We ran LAK on MgCu2 in #227 and found that its compressional wave velocity vp is 4.96 km/s, its shear sound velocity is 2.57 km/s and its Debye temperature (ΘD) is 349 K. Experiment gives it a Debye temperature of 336 K (C15, from elastic constants). We ran MS2 on LaAuSb2 in P4/nmm and found that its compressional wave velocity vp is 3.53 km/s, its shear sound velocity is 1.89 km/s and its Debye temperature (ΘD) is 212 K.